rev-vdW-DF2 run on *Si2H6 → *SiH3SiH2 + *H on Ru(0001) predosed with fluorine to 11.8 atoms nm⁻², simulation cell of 1.02 nm² in the surface plane (remark: this method missed its lab check on clean surfaces' barriers; an adsorbed state may be short-lived; the barrier may be too high, as the path starts above the reactants' lowest state; an earlier saddle may be higher) finished: reverse activation barrier from the separately adsorbed products = 0.85 eV